PBE0-D3(BJ)//ωB97X-D3(BJ) gives the reaction MoF5(OH)(g) + e⁻ → MoF4(OH)⁻(g) + F(g) (remark: not checked against measurements) a 0 K thermochemical threshold energy of 0.56 eV.

DFT-r2SCAN gives interstitial hydrogen in amorphous InGaZnO4 quenched at 3 K/ps (Zn-bound H in charge state 0, bond length 1.83 Å, min. H···O separation 2.16 Å) (remark: a learned potential made the glass) a Bader atomic charge of H of -0.14 e.

B3LYP-D4/C-PCM with no outer waters gives aqueous [Cu(CHO2)(H2O)5]⁺ (octahedral, doublet, ligand bound by 1 carboxyl O; ligand, in any protonation state: formate) a Cu–O_carboxyl bond distance of 1.970 Å, a shortest Cu–OH2 bond length of 2.022 Å and a longest Cu–O(aqua) distance of 2.365 Å.

DFT-HSE06 gives a La-on-Sn substitution (LaSn) in α-tin monoxide [P4/nmm] (remark: a further charge may be stable; this method missed its lab check) a highest stable charge state of 1 e and a lowest stable charge state of 0.00 e.

rev-vdW-DF2 predicts that the bond-breaking step that turns adsorbed TiF4 into adsorbed TiF3 plus fluorine adatom on N/Ti-terminated TiN(100) (remark: this method puts whole depositions too far uphill) has a ΔE_rxn (species adsorbed separately) of 1.22 eV.

rev-vdW-DF2 gives adsorbed CNH2 on Al-terminated Al3Ti(110) a shortest adsorbate-to-substrate C–Ti bond distance of 2.01 Å, a shortest adsorbate-to-substrate C–Al bond distance of 2.05 Å, a shortest adsorbate-to-substrate N–Al bond distance of 2.06 Å, an intramolecular C–N bond length of the adsorbed species of 1.47 Å and an intramolecular N–H bond length of the adsorbed species of 1.03 Å.

r2SCAN molecular dynamics gives the recoil ejection of CH3 from the surface of α-cristobalite SiO2(101) with 4.9 Si-CH3 per nm² (center-of-mass impulse on CH3 along the outward normal, with its C atom 0.70 Å below the highest atom and 1 C-Si bond to the substrate, cell area 1.63 nm², T = 0 K) (remark: not checked against measurements; the threshold for a recoil of one of its atoms alone could be quite different) a recoil energy threshold of 4.69 eV and a recoil threshold energy normalised by the frozen-atom removal energy of 1.04.

transition-state theory on r2SCAN+rVV10 with rev-vdW-DF2's prefactor predicts that a single H adatom on bare θ-TaN(0001), ending in Ta (remark: this method missed its lab check on barriers; the program warned about an electronic state; the slab's magnetism may be an artefact) has a site-to-site jump frequency per path along the easiest direction at 25 °C of 5.4e+07 s⁻¹, a site-to-site jump frequency per path along the easiest direction at 100 °C of 6.9e+08 s⁻¹, a site-to-site jump frequency per path along the easiest direction at 250 °C of 1.3e+10 s⁻¹ and a site-to-site jump frequency per path along the easiest direction at 400 °C of 6.7e+10 s⁻¹.

DFT-HSE06 predicts that interstitial Ir in wurtzite GaN [P63mc] (net spin 1 μB at charge +2 and 0 μB at charge +1) (remark: one charge is never the lowest (negative U); such energies were too low in their lab check) has an E_em^vert (e⁻ capture, initial q = +2) of 1.64 eV, a vertical photoionization energy for electron emission from charge state +1 of 2.84 eV, a vertical PL energy, valence band hole captured by the defect at q = +1 of 0.38 eV and a vertical absorption energy for exciting a valence band electron to the defect at charge +2 of 1.58 eV.

rev-vdW-DF2 gives the reaction CH3C(CH3)OH* → CH3C(CH3)O* + H* on Co(0001) a d_TS(O-H), breaking bond of 1.39 Å, an imaginary frequency of the transition state (magnitude, rigid slab) of 1239 cm⁻¹, a Bader charge on the adsorbate in the transition state (net) of -0.45 e and a zero-point energy contribution to the forward activation barrier of -0.21 eV.

harmonic transition-state theory on r2SCAN+rVV10//rev-vdW-DF2 gives CH2CHO* dissociation to CH2CH* + O* at the (110) surface of molybdenum (remark: the same calculation in rev-vdW-DF2 missed its lab check on barriers) a 200 °C forward rate constant, log10(k/s⁻¹) of 7.8, a 300 °C forward rate constant, log10(k/s⁻¹) of 8.8, a 400 °C forward rate constant, log10(k/s⁻¹) of 9.4 and a log10 of the reverse reaction rate per site in s⁻¹ at unit coverages and 300 °C of -7.6.

scalar-relativistic MP2 predicts that a two-atom system of uncharged Ar and Pd in free space (head-on approach along the lowest potential curve found, at the stated c.m. energy) (remark: not checked against measurements) has a closest-approach distance at 1 eV of 1.946 Å, a closest-approach distance at 3 eV of 1.773 Å, a closest-approach distance at 10 eV of 1.543 Å, a closest-approach distance at 30 eV of 1.301 Å, a closest-approach distance at 100 eV of 1.027 Å and a closest-approach distance at 300 eV of 0.804 Å.

r2SCAN+rVV10 gives amorphous HfO2, initial OH coverage 6.7 nm⁻², adsorbed HCl amount 3.3 nm⁻² (surface area of 1.20 nm² per cell) (remark: a rebuilt layer, which a real surface needn't reach; one patch of a glass that a learned potential made) an average Bader charge, before surface modification, on surface O atoms that receive 1 added H of -1.27 e, a mean atoms-in-molecules (AIM) Bader charge after the modification for surface O having 1 added H in its coordination shell of -1.25 e, a mean O–Hf back-bond length before modification, for back bonds that stay intact, surface O bonded to 1 of the added H of 2.156 Å and a ⟨d(O–Hf)⟩ of the intact back bonds after modification for surface O bonded to 1 of the added H atoms of 2.412 Å.

r2SCAN+rVV10//rev-vdW-DF2 predicts that the reaction Ir(CH2CHCH2)(CO)3* → Ir(CO)3* + CH2CHCH2* on Ir(211) (remark: this method puts whole depositions too far uphill) has a ΔE_rxn (species adsorbed separately) of -2.55 eV.

DFT (LDA) predicts that ZB GaN containing 8.33% calcium and 8.33% germanium (cation basis) (fully relaxed, single Ga40Ca4Ge4N48 SQS) (remark: not checked against measurements) has an energy above the wurtzite phase of 2.0 meV per formula unit.

LAK + Boltzmann transport with a constant mean free path predicts that Heusler ScNi2Sn [Fm-3m] (r2SCAN structure) (remark: the same calculation in r2SCAN missed its lab check) has a low-field ordinary Hall constant at 295 K (positive if hole-like) of 2.60 ×10⁻¹⁰ m³/C.

optB88-vdW//rev-vdW-DF2 gives the reaction W(CH3)6(g) + 4 SiH3Cl(g) → WSi2(s) + 2 SiCl2(g) + 6 H2(g) + 6 CH3(g), per W(CH3)6 consumed (remark: this method missed its lab check, putting depositions too far uphill) a ΔE_el for the reaction of 9.18 eV, a free energy change of the reaction at 200 °C, 1 bar of each gas of 2.47 eV, a free energy change of the reaction at 300 °C, 1 bar of each gas of 1.25 eV and a free energy change of the reaction at 400 °C, 1 bar of each gas of 0.04 eV.

HSE06-D3//r2SCAN+rVV10 gives adsorbed TaCl5 on β-Si3N4(0001) with surface densities of 6.0 nm⁻² NH2 and 6.0 nm⁻² NH (molecularly adsorbed at 0.67 per nm²) (remark: not checked against measurements; a bond of the surface opens) an adsorption energy E_ads (negative = exothermic) of -1.94 eV.

r2SCAN+rVV10//rev-vdW-DF2 gives CHCOH adsorbed on the Ru (10-15) facet (remark: the same calculation in rev-vdW-DF2 missed its lab check on binding energies) an adsorption free energy in the harmonic approximation at 200 °C and 10 Pa of -2.86 eV, an adsorption free energy in the harmonic approximation at 300 °C and 10 Pa of -2.58 eV and an adsorption free energy in the harmonic approximation at 400 °C and 10 Pa of -2.30 eV.

DFT-HSE06 predicts that a K-on-W substitution (KW) in 2H-tungsten disulfide [P63/mmc] (remark: not converged with the cell's size; a lower state may be missing) has a (−/2−) level relative to the valence band maximum of 0.80 eV and a (−/2−) level's depth below the conduction band minimum of 0.79 eV.

ωB97M-V//ωB97X-D3(BJ) gives gaseous PtI2 (name: platinum diiodide) (remark: not checked against measurements; probably a little low, as the bonds to iodine come out too short) a VEA of 3.60 eV and a VDE of the anion of 3.83 eV.

r2SCAN+rVV10//rev-vdW-DF2 gives the reaction cyclo[C(CH3)CH2CH2CH2CH]* → cyclo[C(CH3)CH2CH2CHCH]* + H* on Al/Sc-terminated Al3Sc(111) (remark: not checked against measurements) a ΔE_rxn (species adsorbed separately) of -0.16 eV.

DFT-r2SCAN predicts that the Ru-C pair (Ru on Cu's site and interstitial C) in Cu [Fm-3m] (108-site supercell, 1.84 Å apart, sharing 4 host neighbours, C beside 5 Cu) has a d_min(C-Cu) of 1.92 Å.

r2SCAN+rVV10 predicts that polar orthorhombic (Pca21) Hf0.5Zr0.5O2 with Gd on 6.25% of the cation sites, Ce on 3.12% of the cation sites and compensating vacancies on 1.56% of the O sites (stress-free, one quasi-random Zr15Hf14Gd2CeO63 cell, uniform polarization reversal through the tetragonal structure) (remark: this method missed its lab check; real films switch at far lower fields) has an ideal coercive field from the steepest point of the switching energy profile, forward of 10.0 MV/cm and an E_c,int from the path's maximum slope, backward direction of 6.1 MV/cm.

r2SCAN-D4//ωB97X-D3(BJ) predicts that the electron-induced loss of a singly charged chlorine cation from gas-phase BCl(PH3) leaving neutral B(PH3) and 2 free electrons (remark: not checked against measurements; a ground state's spin is unsure; the neutral has a lower form) has a 0 K thermochemical threshold energy of 17.62 eV.

scalar-relativistic Hartree-Fock predicts that a two-atom system of uncharged Sc and Tc in free space (head-on approach along the lowest potential curve found, at the stated c.m. energy) (remark: not checked against measurements) has a closest-approach distance at 3000 eV of 0.3978 Å.

rev-vdW-DF2 gives boron interstitial embedded in the layer of an unsupported 2H-MoS2 monolayer (remark: the same atoms are lower as another defect; not checked against measurements) a formation energy of the neutral defect relative to α-B of 3.59 eV.

HISS predicts that an O vacancy close to the interface between SiO2 and 4H-SiC(11-20) (within a-SiO2, 4.7 Å beyond interface 2, first shell of 2 Si) (remark: one site in one model; a metastable level in HSE06; the same calculation in HSE06 missed its lab check) has a (+1/0) charge transition level above the VBM of 4H-SiC of 0.50 eV.

r2SCAN+rVV10 predicts that the reaction Si-N + HF → Si-F + H-N of one molecule with one Si-N bond in amorphous Si4O5N2 (at one 1.71 Å bond picked as typical, with the attacked Si bonded to 1 O and 3 N, and the leaving N to 3 Si at angles of 113° and 119° to the bond) (remark: barely checked against measurements; a learned potential made the glass; probably about 0.2 eV too low, to judge by coupled cluster on molecules; the attacked bond doesn't fully break) has an energy of the transition state with respect to the separated reactants (free molecule and glass) of 1.02 eV and a ΔE‡ relative to the molecule's lowest minimum beside the bond of 1.55 eV.

RPBE//r2SCAN+rVV10 predicts that the reaction Ga* + 3 F* + HCl(g) → Ga vacancy + GaF2Cl(g) + HF(g) at a top Ga atom (originally bonded to 5 F) on GaF3 in the amorphous phase (surface area of 1.39 nm² per cell) (remark: r2SCAN+rVV10 missed its lab check on which materials etch; one site of one small amorphous model) has an overall reaction energy per atom removed of 1.29 eV.

PW6B95-D3(BJ)//ωB97X-D3(BJ) gives the gas-phase protolysis CuCl + HCOOH → Cu(HCOO) + HCl (remark: the same calculation in ωB97M-V missed its lab check on transition metals' reaction enthalpies) a reaction enthalpy ΔH_r (298 K) of 42.0 kJ/mol.

r2SCAN-D4//ωB97X-D3(BJ) gives the gas-phase dissociation HfCl2(NEtMe) → HfCl(NEtMe) + Cl (remark: not checked against measurements; the spin-orbit correction may lower a closed shell slightly too much) a bond dissociation energy (BDE) at 0 K of 5.44 eV.